Computed values

According to PBE+D3(BJ), a sheet of O1-NiO2 (4-layer) has a conduction band minimum below the vacuum level of 7.1 eV. At the DFT-LDA level, a neutral Te-on-Se antisite in Pb2SeTe (R-3m) (28-atom cell, from the pure elements) (remark: doubtful) shows an E_form of 0.4 eV. According to GGA-PBEsol, Br substituting for Te (Br_Te) in hexagonal TaNbS2Te2 (P-6m2, #187) (25% Br substitution) (remark: doubtful) has a mean density of states in a window of roughly ±0.4 eV centred on E_F of 0.634 states/eV per atom. At the PBE+D3 level, Ga substituting for Si (Ga_Si) in alpha-cristobalite SiO2 (1 out of 8) shows a total spin magnetic moment of the cell of 1 μB and a largest on-site spin moment of 0.164 μB. According to WC, monoclinic ZrSn2GeO8 (Pm, #6) (remark: doubtful: it includes the strain energy of another functional's geometry) has a ΔH_f of -2.1 eV atom⁻¹. At the DFT-LDA level, orthorhombic VOBr (Pmmn, #59) (remark: doubtful: it includes the strain energy of another functional's geometry) shows a ΔH_f of -1.9 eV atom⁻¹. According to r²SCAN, In substituting for Al (In_Al) in hexagonal SrAlSi (P-6m2, #187) (1 out of 8) has a mean density of states in a window of roughly ±0.4 eV centred on E_F of 0.360 states/eV per atom. According to r²SCAN, wolframite-type ScNbO4 (P2/c) has an a of 4.828 Å, a lattice parameter b of 5.695 Å, a cell length c of 5.101 Å, a ρ_calc of 4.781 g/cm^3, a mean nearest-neighbour distance of 1.944 Å and a β (conventional cell) of 91.13 °.